Q: What does DFT (r2SCAN) give for Ga-site-doped GaAs (F-43m) with 3.4×10²⁰ Cd atoms per cm³ (1.56% of that sublattice) (periodic dopants in charge state q = 0, undoped lattice parameters from r2SCAN) (remark: not checked against measurements)?
A: The Δ(EV − EF) due to SOC for the undoped host with rigid bands at the same hole concentration p is 0.086 eV.

Q: What does r²SCAN+rVV10 give for aniline adsorbed on hydroxylated monoclinic HfO2(001), with 7.6 bridging OH per nm² (adsorbed without dissociation, 0.95/nm²) (remark: not checked against measurements)?
A: The adsorbate binding energy Eb (more negative = stronger binding) is -1.29 eV.

Q: What does hybrid DFT (HSE06) give for O_i defect in amorphous In-Ga oxide, cation ratio In:Ga = 1:5 (site geometry at q = 0: peroxide, O(1)–Ga 1.85, 2.34 Å, O(2)–Ga 1.96 Å, O(2)–In 2.18 Å) (remark: a learned potential made the glass; not checked against measurements, and a related check on crystals missed; one site in one model; includes a lasting rearrangement of the glass)?
A: The ε(0/2-) − Ev is 1.77 eV.

Q: What does scalar-relativistic r²SCAN give for a free pair of neutral neon and aluminum atoms (for the lowest-energy unrestricted determinant found) (remark: the basis may hold a barely bound electron too tightly)?
A: The ⟨S²⟩ at 0.125 Å is 0.76.